Computed values

Compound, Space group, System, Theory, Remark, Result, measured
LaPt, Fm-3m, "(110) facet, 8.4 Å thick", HSE06, -, calculated band gap 0.00 eV, "bulk LaPt (Cmcm): band gap 0 eV (a metal, no gap)"
As2CoHfY, P63mc, "(10-10) facet, 10.4 Å thick", r2SCAN, -, surface energy 1.91 J m-2, -
PdAu12In6, R-3, "(0001) surface, 8.0 Å film", r2SCAN+SOC, doubtful, density of states N(E) averaged over approximately EF ± 0.2 eV 0.282 states/eV per atom, -
Ge2Pt2Zn3, P63/mmc, "aluminum-for-zinc substitution (AlZn) (9-fold site), site fraction 1/18", r2SCAN, -, substitution energy E_sub -0.57 eV, -